Task: estimate the HSE06 result for an N dangling bond (backed by two Ga and one Al) near the interface of Si3N4 on the polar faces of Al0.25Ga0.75N (0.9 Å into the Al0.25Ga0.75N from interface 2, the N face, (000-1), of Al0.25Ga0.75N against Si3N4, total charge +1, reaction: N-H + H on an anion → bare N + H2) (remark: one path at one site in one model; a lower spin state wasn't relaxed; not checked against measurements).
Answer: energy of the transition state measured from the separated neutral dangling bond, H2 gas molecule and hole at the top of the Al0.25Ga0.75N valence band -0.23 eV